DFT results

## NiMnSc2O6 (No. 14), gap: G0W0, wavelength: 413, thickness: 200
r2SCAN+U with independent particles and G0W0's gap, where absorption reaches 1 per μm results
remark: by direct transitions alone, 0.16 eV above the indirect gap
photon energy at which absorption reaches 1 per μm: 2.99 eV

## V2Si4O11 (No. 2), temperature: 300
Boltzmann equation in PET-OMat, on a structure that the potential relaxed and DFT didn't results
mean width of the phonons, as a share of their frequency, at 300 K by the Boltzmann equation in a learned potential: 3.70 %
share of the lattice thermal conductivity that is tunnelling between modes at 300 K by the Boltzmann equation in a learned potential: 31.00 %
share of the heat-carrying phonons' scattering that is by four-phonon collisions at 300 K by the Boltzmann equation in a learned potential: 15.0 %
free path beyond which half of the heat is carried at 300 K by the Boltzmann equation in a learned potential: 7.8 nm

## zinc-blende BeS (F-43m)
HSE06 results
computed band gap: 4.09 eV
observed: band gap = 5.5 eV

## BaCu2O2 (No. 141)
r2SCAN results
formation energy: -1.50 eV/atom

## Fe2Al9(11-1) surface (No. 14)
r2SCAN results
surface energy: 1.36 J/m2

## ZrFeCo (No. 74)
r2SCAN results
density: 7.90 g/cm³
energy above competing phases: 48 meV/atom
cohesive energy: 5.22 eV/atom
states at Fermi level: 0.73 per eV per atom

## Sb3O4F(100) surface (No. 13), same facet, different termination
r2SCAN results
remark: may be polar
surface energy: 0.96 J/m2

## In2O(PO4) (P-1), temperature: 300, mass of: In, mass: 40.0
Boltzmann equation in r2SCAN, with In's mass set to 40 results
share of the lattice thermal conductivity that is tunnelling between modes at 300 K by the Boltzmann equation in r2SCAN, with one element's mass changed: 8.88 %
share of the heat-carrying phonons' scattering that is by four-phonon collisions at 300 K by the Boltzmann equation in r2SCAN, with one element's mass changed: 9.3 %
free path beyond which half of the heat is carried at 300 K by the Boltzmann equation in r2SCAN, with one element's mass changed: 24.4 nm
lattice thermal conductivity along a at 300 K by the Boltzmann equation in r2SCAN, with one element's mass changed: 5.22 W/(m K)
lattice thermal conductivity along b at 300 K by the Boltzmann equation in r2SCAN, with one element's mass changed: 6.49 W/(m K)
lattice thermal conductivity along c at 300 K by the Boltzmann equation in r2SCAN, with one element's mass changed: 4.30 W/(m K)

## YPo (No. 225)
r2SCAN results
shear modulus: 15 GPa
Young's modulus: 42 GPa

## CuGeON (No. 26)
r2SCAN results
computed least direct gap: 1.70 eV

## ZnNiGe2O6 (No. 15)
r2SCAN+U results
density: 5.54 g/cm³
energy above competing phases: 46 meV/atom

## Sc6Ni5(123) surface (No. 71), nonmagnetic calculation
r2SCAN results
surface energy: 1.43 J/m2